| formula | method | formation energy referenced to the atom in crystalline Si [eV] |
|---|---|---|
| Si hopping along O-Si⁴⁺-O at a rough Si(001)/SiO2 interface (around 30: Si-O-Si 160° and 135°) | HSE06 | 4.10 |